DFT results

With r2SCAN+rVV10, we obtain for a nanosheet of CoSb2F12 (cobalt(II) hexafluoroantimonate) [P-1] (layer count 2) a computed energy band gap of 1.98 eV.

With hybrid DFT (HSE06), we obtain for the (010) face of Cu1 Ni3 [C2/m] (slab thickness = 3.7 Å) a computed energy band gap of 0.00 eV.

Calculations on the neutral point defect v_Zn (site 4 of 6) in Mg1 S7 Zn6 [R3m] (pure-element reservoirs, 42-atom supercell) with DFT (LDA) (remark: doubtful: it includes the strain energy of another functional's geometry) yield a defect formation energy of 4.36 eV.

With rVV10, we obtain for Nb1 Se8 Ti1 W2 [P-6m2] a formation energy from the elements of -0.66 eV per atom.

Calculations on the (100) face of As1 Ca1 P1 Pd2 [I4mm] (slab thickness = 4.2 Å) with r2SCAN+D3(BJ) yield a work function of 3.94 eV.

With LDA (VWN)+SOC, we obtain for a nanosheet of S1 Sb2 Te2 [R-3m] (layer count 2) a computed Eg^dir of 0.329 eV.

With DFT (r2SCAN), we obtain for the point defect Cd_Ga (6-fold site) in α-Ga4GeO8 [C2/m] (1 out of 8) a unit-cell edge length a of 12.53 angstrom, a lattice constant b of 3.035 angstrom, a c lattice constant of 9.545 angstrom, a doped-site bond distance d_avg, averaged over the 6 nearest neighbours of 2.184 angstrom and an atomic volume change ΔΩ/Ω0 of 4.509 %.

With DFT (LDA), we obtain for the (100) face of Cu8 Se1 [I4/mmm] (slab thickness = 11.7 Å) (remark: doubtful) a density of electronic states g(E) within roughly 0.2 eV on either side of the Fermi level of 0.270 states/eV per atom.

With PET-OMat-S (machine-learned potential), we obtain for the neutral point defect v_Co in Co2 Ni1 W1 [P4/mmm] (pure-element reservoirs, 32-atom supercell) a defect formation energy of 1.91 eV.

With HSE12, we obtain for the (11-20) surface of La2FeCoO6 [R-3] (5.4 Å film) an electron affinity of 3.38 eV.

With PET-OMat-S (machine-learned potential), we obtain for the neutral point defect v_Zr in Cu1 Sb3 Zr2 [P-4m2] (pure-element reservoirs, 24-atom supercell) a defect formation energy of 2.89 eV.

Calculations on Sb2AsTeSe [C2/m] with r2SCAN+D3(BJ) yield a ρ of 6.127 g cm⁻³, a mean nearest-neighbour distance of 2.660 angstrom, a unit-cell edge length a of 11.57 angstrom, a lattice constant b of 4.093 angstrom, a c lattice constant of 13.14 angstrom and a conventional-cell β of 113.9 deg.

Calculations on a neutral S-on-Se antisite in KBiSSe [R3m] (28-atom cell) with hybrid DFT (HSE06) yield a computed widest gap in the density of states around EF of 1.917 eV and a computed energy separation between the highest filled and lowest empty states of 1.917 eV.

Calculations on the point defect Sc_La in Bi1 La2 O2 [I4/mmm] (1 out of 10) with r2SCAN+rVV10 yield a density of electronic states g(E) within roughly 0.4 eV on either side of the Fermi level of 0.165 states/eV per atom.

Calculations on Ag3 Cu5 Fr6 Rb2 [Fmmm] with BEEF-vdW (remark: doubtful: it includes the strain energy of another functional's geometry) yield a formation energy from the elements of 0.21 eV per atom.

Calculations on the point defect Co_Ni in Mn2 Ni1 Rh9 [P4/mmm] (1 out of 4) with DFT (r2SCAN) (remark: doubtful) yield a substitution energy of 0.43 eV.